First-principles data

compound & system & theory & remark & single stable charge state over the full range of E_F in the Si gap [e] \\
\hline
Si dangling bond (backed by three Si) with added OH near the interface of HfO2 on Si(001) & depth 0.7 Å in the Si, lower (001) face against HfO2, interface 2 & r2SCAN meta-GGA & one site in one model; shallow levels aren't counted; a lower structure may be missing; the passivant also bonds to other atoms; a nearby site is lower; a lower state of another sort isn't counted & 0.00 \\
a Si dangling bond (backed by three O) near the interface of SiO2 on Si(001) (model 2) & 2.6 Å into the amorphous SiO2 from interface 1 & TASK & one site in one model; shallow levels aren't counted & 0.00 \\
interstitial O near the Si4O5N2/Si(001) interface & 8.1 Å into the Si from interface 1, bonded to 2 Si at charge 0 & HISS & one site in one model; shallow levels aren't counted & 0.00 \\
nitrogen dangling bond (two silicon neighbors) with added hydrogen close to the interface between Si3N4 and (001) silicon & a-Si3N4 side of interface 1, d = 3.1 Å & HSE06 hybrid DFT & one site in one model; shallow levels aren't counted; a lower structure may be missing & 0.00 \\
Si dangling bond (backed by two Si and one O) with added H near the interface of HfO2/SiO2 on Si(001) & depth 0.5 Å in the Si, lower (001) face against SiO2, interface 4 & HSE06 hybrid DFT & one site in one model; shallow levels aren't counted; a lower structure may be missing & 0.00 \\
a Si dangling bond (backed by three Si) with added F near the interface of Al2O3 on Si(001) & 0.6 Å into the Si from interface 2, the lower (001) face of Si against Al2O3 & HISS & one site in one model; shallow levels aren't counted; a lower structure may be missing & 0.00 \\